formula	case	method	remark	result
amorphous Si2N2O with 1.7 × 10¹⁴ NH2/cm², 3.4 × 10¹⁴ OH/cm² and 3.4 × 10¹⁴ NH/cm²	etch step (*N)(*O)2Si(NH2) + HF(g) + NH3(g) → (*O)2SiF(NH2) + *NH + NH3(g) (HF breaking the Si-N back bond, with NH3 as the proton's relay), at the Si atom initially bonded to two O (1.63, 1.64 Å) and two N (1.71, 1.72 Å), 1.72 Å bond cleaved, 1.18 nm² surface cell	r2SCAN+rVV10	not checked against measurements; one patch of a glass that a learned potential made; one site of one small amorphous model; the surface is metastable, as it has a lower form	rxn energy (sep. reactants → sep. products, best site found) -0.68 eV
dissociation of adsorbed BH3 to adsorbed BH2 and H on Rh(211) with 1.7 preadsorbed acetylacetonate ligands per nm²	1.78 nm² cell, acac: acetylacetonate	r2SCAN+rVV10//rev-vdW-DF2	not checked against measurements; an adsorbed state may be short-lived; the slab's lower magnetic state isn't used	ΔE_rxn (species adsorbed separately) -0.45 eV
clean (010)-oriented β-Ga2O3 surface	etch step PF3(g) → F (on 2 Ga) + PF2 (on 1 Ga and 1 O), with the surface's Ga-O parted (PF3 breaking its P-F bond), 1.37 nm² supercell	r2SCAN+rVV10	not checked against measurements; the surface is metastable, as it has a lower form	reaction energy ΔEr (product relative to isolated reactants) -3.09 eV
otherwise clean Ge(111)-2×2 with adatoms	reaction H* + H* → H2(g) (recombinative desorption) at an adatom and the nearest rest atom (Ge-H and Sn-H), 1.66 nm² cell	RPBE//r2SCAN+rVV10	not checked against measurements	ΔE_rxn (separated products) -0.28 eV; reaction energy to the adsorbed products, before desorption -0.26 eV; ΔE_des of the gaseous product -0.02 eV
Ge(111), with one H on each top Ge atom	etch step (*Ge)GeF3 → *GeF + GeF2(g) (GeF2 leaving), 1.25 nm² cell	r2SCAN+rVV10	this method missed its lab check on desorption	ΔE_rxn (to separated products) 1.21 eV
SnO2 glass	reaction Sn-O + HCl → Sn-Cl + H-O of one molecule with one Sn-O bond, for one 1.92 Å Sn–O bond chosen for its low-energy transition state, attacked Sn coordinated by 6 O, leaving O by 2 Sn, Sn–O–Sn angle 140°	rev-vdW-DF2 on r2SCAN+rVV10 geometries	the same calculation in r2SCAN+rVV10 missed its lab check on reaction energies; a learned potential made the glass; other bonds change too; the search is unsure in glasses with a metal; the molecule falls apart with no barrier; the attacked bond doesn't fully break	reaction energy relative to the gas-phase molecule and the pristine glass (negative = exothermic) -0.05 eV
CH3CH2OH* → CH3CH2O* + H* on Ru(0001) at a MeCp precoverage of 1.9 nm⁻²	1.59 nm² surface supercell	rev-vdW-DF2	not checked against measurements	ΔE_rxn (species adsorbed separately) -0.79 eV
α-cristobalite SiO2(101) with 4.9 single silanols per nm²	reaction O-H* + SiH2(NMe2)2 → O-SiH2(NMe2)* + HNMe2 (first ligand exchange), 1.63 nm² cell	r2SCAN+rVV10	not checked against measurements; other bonds change too	reaction energy from separated reactants to separated products -0.91 eV; reaction energy ΔE from non-interacting reactants to adsorbed products, desorption not included -1.65 eV; energy required to desorb the gaseous product 0.74 eV
the reaction HCOOH* → CHOH* + O* on Mo(321) precovered with 7.2 Cl per nm²	1.11 nm² cell	r2SCAN+rVV10//rev-vdW-DF2	not checked against measurements; the layer rearranges into a higher form than its reference, and a lower one may exist	ΔE_rxn (species adsorbed separately) -1.00 eV
dissociation of adsorbed SiCl4 into adsorbed SiCl3 and adsorbed Cl on Ni-terminated δ-Ni2Si(100), axes ordered b < a < c, at a SiCl precoverage of 3.8 nm⁻²	1.05 nm² surface supercell	optB88-vdW//rev-vdW-DF2	not checked against measurements	ΔE_rxn (species adsorbed separately) -0.95 eV
MoSi2(110) surface step CH3Cl(a) → CH3(a) + Cl(a) (tetragonal phase, Mo/Si-terminated)	-	RPBE//rev-vdW-DF2	not checked against measurements	ΔE_rxn (species adsorbed separately) -0.99 eV
hydroxylated monoclinic HfO2 (-111) with terminal and bridging OH densities of 2.3 and 2.3 nm⁻² respectively	reaction O-H* + O-Si(SiCl3)Cl2* → (O)2Si(SiCl3)Cl* + HCl (later ligand exchange; following O-H* + Si2Cl6 → O-Si(SiCl3)Cl2* + HCl; the grafted Si is bonded to one OH of the surface; SiCl3 = trichlorosilyl), 1.31 nm² surface cell	RPBE//r2SCAN+rVV10	not checked against measurements; a surface group had already gained or lost an atom, unlike in the equation; the starting fragment isn't quite the equation's	reaction energy to the separated products 0.57 eV
reaction Ni(dmap)* + H* → Ni* + Hdmap* on Ni/Si-terminated NiSi(010) (axes b < a < c)	Hdmap: 1-dimethylamino-2-propanol, dmap: 1-dimethylamino-2-propoxide	optB88-vdW//rev-vdW-DF2	this method puts whole depositions too far uphill	ΔE_rxn (species adsorbed separately) 1.58 eV
reaction Al(CH3CH(CH2)CH3)2(dmap)* → Al(CH3CH(CH2)CH3)(dmap)* + CH3CH(CH2)CH3* on Al-terminated NiAl(100)	dmap: 1-dimethylamino-2-propoxide	rev-vdW-DF2	this method puts whole depositions too far uphill	ΔE_rxn (species adsorbed separately) -0.62 eV
SiHCl3* → SiHCl2* + Cl* over Si-terminated TaSi2(10-12) in the presence of 3.9 N(CH3)2 per nm²	1.53 nm² surface supercell	optB88-vdW//rev-vdW-DF2	not checked against measurements; the layer rearranges into a higher form than its reference, and a lower one may exist	ΔE_rxn (species adsorbed separately) -0.08 eV
surface reaction SiH3Cl* → SiH3* + Cl* on the (110) face of CsCl-type RuSi with mixed Ru–Si termination and 6.2 preadsorbed CO per nm²	0.97 nm² surface supercell	rev-vdW-DF2	not checked against measurements; it may split as it lands; the surface itself rearranges	ΔE_rxn (species adsorbed separately) 0.05 eV